DFT results

Compound	System	Theory	Remark	Shift in adsorption energy vs. the clean surface (positive if weaker) [eV]
CH$_2$ on Ru(0001) in the presence of preadsorbed acac (2.5 ligands/nm²)	1.59 nm² cell, acac: acetylacetonate	rev-vdW-DF2	this method missed its lab check on clean surfaces; the clean surface's cell may differ in width	0.21
AlCl3 adsorbed on Al-terminated θ-CuAl2(001) precovered with 1.1 iPr-amd per nm²	1.83 nm² cell, iPr-amd: N,N'-diisopropylacetamidinate	RPBE//rev-vdW-DF2	the same calculation in rev-vdW-DF2 missed its lab check on clean surfaces; the clean surface's cell may differ in width	0.27
Si$_2$H$_6$/C$_6$H$_6$-covered tetragonal MoSi$_2$(112) (Si-terminated, 1.8 C$_6$H$_6$/nm²)	lateral cell area: 1.65 nm²	r2SCAN+rVV10//rev-vdW-DF2	the same calculation in rev-vdW-DF2 missed its lab check on clean surfaces; the clean surface's cell may differ in width	-0.11
SiHI$_2$ adsorbed on the Si-terminated Mo$_3$Si(110) surface pre-covered by 5.9 I nm⁻²	lateral cell area: 1.35 nm²	r2SCAN+rVV10//rev-vdW-DF2	the same calculation in rev-vdW-DF2 missed its lab check on clean surfaces; the layer rearranges into a higher form than its reference, and a lower one may exist; an adsorbed state may be short-lived	2.26
PtCl2(CO)2 adsorbed on Si-terminated PtSi(011) (axes b < a < c) precovered with 5.7 I per nm²	1.58 nm² cell	r2SCAN+rVV10//rev-vdW-DF2	the same calculation in rev-vdW-DF2 missed its lab check on clean surfaces; the surface itself rearranges; it may split as it lands; a pose with a barely broken bond is lower; an adsorbed state may be short-lived; the clean surface was searched harder than the layer; it binds differently on the clean surface	1.41
atomic I adsorbed on Si-terminated TaSi2(10-12) precovered with 3.9 N(CH3)2 per nm²	1.53 nm² cell	optB88-vdW//rev-vdW-DF2	the same calculation in rev-vdW-DF2 missed its lab check on clean surfaces; the surface itself rearranges	0.31
atomic H adsorbed on Al/Ni-terminated NiAl(110) precovered with 1.2 iPr-dad per nm²	1.64 nm² cell, iPr-dad: 1,4-diisopropyl-1,4-diazabutadiene	r2SCAN+rVV10//rev-vdW-DF2	the same calculation in rev-vdW-DF2 missed its lab check on clean surfaces; the clean surface's cell may differ in width	0.01
CH3CHOH adsorbed on Mo(110) precovered with 2.3 (EtCp) per nm²	1.75 nm² cell	r2SCAN+rVV10//rev-vdW-DF2	the same calculation in rev-vdW-DF2 missed its lab check on clean surfaces; the clean surface's cell may differ in width	0.41
SiCl$_4$ on Ni/Si-terminated NiSi(111) with 1.9 Me-amd nm⁻² preadsorbed	1.54 nm² cell, Me-amd: N,N'-dimethylacetamidinate	RPBE//rev-vdW-DF2	the same calculation in rev-vdW-DF2 missed its lab check on clean surfaces; the search may have missed a lower arrangement of the layer; the clean surface's cell may differ in width	0.25
atomic Cl adsorbed on Si-terminated CoSi2(111) precovered with 1.3 iPr-amd per nm²	1.49 nm² cell, iPr-amd: N,N'-diisopropylacetamidinate	rev-vdW-DF2	this method missed its lab check on clean surfaces; the clean surface's cell may differ in width	-0.17
SiCl$_4$ on Ni-terminated δ-Ni$_2$Si(100) (b < a < c setting) with 2.9 CH$_2$CHCH$_2$ nm⁻² preadsorbed	lateral cell area: 1.05 nm²	RPBE//rev-vdW-DF2	the same calculation in rev-vdW-DF2 missed its lab check on clean surfaces; it binds differently on the clean surface	0.23
Ir(C2H4)2(acac) adsorbed on Ir(111) precovered with 2.5 acac per nm²	1.61 nm² cell, acac: acetylacetonate	optB88-vdW//rev-vdW-DF2	the same calculation in rev-vdW-DF2 missed its lab check on clean surfaces; it may split as it lands; it binds differently on the clean surface	1.31
NH$_3$ on the (211) surface of rhodium precovered with 9.4 NH species per nm²	lateral cell area: 1.07 nm²	RPBE//rev-vdW-DF2	the same calculation in rev-vdW-DF2 missed its lab check on clean surfaces; it binds differently on the clean surface	0.51
single H atom on Al$_3$Sc(111) terminated by both Al and Sc, bearing 3.0 C5H5 per nm²	lateral cell area: 2.03 nm²	rev-vdW-DF2	this method missed its lab check on clean surfaces; the surface itself rearranges; may include a further rebuilding of the surface; the clean surface's cell may differ in width	0.11
Al(CH$_3$)$_3$ adsorbed on the CH$_3$-precovered Al-terminated Al$_3$Ti(110) surface (8.6 CH$_3$/nm²)	lateral cell area: 1.4 nm²	rev-vdW-DF2	this method missed its lab check on clean surfaces; the surface itself rearranges; the layer rearranges into a lower form than its reference; an adsorbed state may be short-lived; it may split as it lands; the layer has a lower arrangement that the search missed; the layer is metastable; it binds differently on the clean surface	0.48
SiH$_3$Cl adsorbed on Ru/Si-terminated CsCl-type RuSi(110) precovered with 7.2 Cl per nm²	lateral cell area: 0.97 nm²	r2SCAN+rVV10//rev-vdW-DF2	the same calculation in rev-vdW-DF2 missed its lab check on clean surfaces; the layer rearranges into a higher form than its reference, and a lower one may exist; an adsorbed state may be short-lived; it may split as it lands	0.97
Nb(CH$_3$)$_3$Cl$_2$ adsorbed on the CH$_3$-precovered Si-terminated NbSi$_2$(10$\bar{1}$2) surface (6.5 CH$_3$/nm²)	lateral cell area: 1.53 nm²	rev-vdW-DF2	this method missed its lab check on clean surfaces; the surface itself rearranges; may include a further rebuilding of the surface; it binds differently on the clean surface	1.18